Computed values

1. (101) surface of α-cristobalite SiO<sub>2</sub> with a single-silanol density of 4.9 nm⁻², C atom (bonded to H, 2 C and Mg; one of 8 alike) of intact adsorbed Mg(EtCp)2, areal coverage of 0.61 per square nanometer: r²SCAN ΔSCF on r²SCAN+rVV10 geometries (remark: not checked against measurements) core-level C 1s binding-energy shift (relative to C bonded to H, 2 C and Mg in gaseous Mg(EtCp)2, 1.42, 1.42 and 2.32 Å from its heavy neighbours) -0.95 eV, initial-state part of the C 1s shift (relative to C bonded to H, 2 C and Mg in gaseous Mg(EtCp)2, 1.42, 1.42 and 2.32 Å from its heavy neighbours) -0.31 eV, final-state (screening) part of the C 1s shift (relative to C bonded to H, 2 C and Mg in gaseous Mg(EtCp)2, 1.42, 1.42 and 2.32 Å from its heavy neighbours) -0.64 eV
2. inward diffusion of H at the Ir(111) surface, the most weakly bound atom of an adsorbed layer of 15.5 H atoms/nm² (9 per cell), with the others left on the surface, from its most stable site up to 2.15 Å deep to that 2.15 to 4.3 Å deep: RPBE on rescaled rev-vdW-DF2 geometries (remark: not checked against measurements) overall ΔE‡ (no ZPE correction) 0.53 eV
3. reaction 5 Zn(C2H5)2(g) + MoF5(g) → Mo(s) + 5 Zn(C2H5)F(g) + 5 C2H4(g) + 5/2 H2(g): CCSD(T) with measured sublimation enthalpies Δ<sub>r</sub>H(298 K) 0.54 eV
4. 0°-aligned MoS<sub>2</sub>/MoS<sub>2</sub> bilayer (bottom layer AbA, top layer BcB), stacking sequence read from the bottom up, capital letters denote anions: optB86b-vdW (remark: not checked against measurements) theoretical bandgap energy 1.30 eV
5. aqueous half-reaction [Sn(H2O)6]⁴⁺ + 2 e⁻ ⇌ [Sn(H2O)5]²⁺ + H2O: r²SCAN-D4/SMD//B3LYP-D4 with no outer waters and a literature proton hydration energy (remark: the same calculation in ωB97M-V/SMD missed its lab check; the method's mean absolute error on like measurements is 0.26 V) standard-state reduction potential referenced to SHE 1.32 V
6. WBr4 on W(110): rev-vdW-DF2 (remark: this method missed its lab check; some starts fell apart, so it may be short-lived) E<sub>ads</sub> (negative if bound) -5.88 eV, energy of formation from W(s), HBr(g) and H<sub>2</sub>(g) -5.98 eV
7. m-HfO<sub>2</sub>, (Ti<sub>Hf</sub>–V<sub>O</sub>) defect complex, charge -2, spin 1, on the O site with 4 Hf at a mean 2.20 Å, about C1 symmetry, nucleus: Hf with 7 O at 2.04 to 2.27 Å, 3.37 Å from the atom with the most spin: PBEsol on HSE06 geometries Voronoi spin population of the atom 0.028 electrons
8. the Σ5 (210)[001] symmetric tilt grain boundary in fcc Al, pulled along its normal at 0 K with the lateral lattice held, 32-site bicrystal 4.0 Å across at its narrowest with boundaries 15 Å apart, 450 eV cutoff, strain counted from the clean bicrystal's length: r²SCAN distance between the Al-Al neighbours that the load stretches most (at the highest stress) 3.71 Å, radius of the largest void, to the nearest nucleus (at the highest stress) 2.5 Å, largest lateral slip between neighbouring atoms (at the highest stress) 0.2 Å